| Formula | Case | Functional | Remark | Reaction energy for uptake of the ligand [eV] |
|---|---|---|---|---|
| β-ZrF4(-111) | reaction Zr* + F* + SiH4(g) → ZrH* + SiH3F(g) at a top Zr atom (originally bonded to 6 F), 1.80 nm² cell | RPBE//r2SCAN+rVV10 | not checked against measurements | 1.01 |
| fluorinated (1̄11) surface of monoclinic ZrO₂ with 18.0 F atoms per nm² | reaction Zr(hfac)2* + F* + Hhfac(g) → Zr(hfac)3* + HF(g) at a top Zr atom (originally bonded to 6 F; already out on the surface, 6.4 Å from its lattice site), rebuilt surface geometry, in-plane cell area 1.33 nm² | HSE06-D3(BJ)//r2SCAN+rVV10 | not checked against measurements; crowded by its periodic images; the surface has many rebuilt forms, and lower ones may exist; the surface is metastable, as it has a lower form | 0.35 |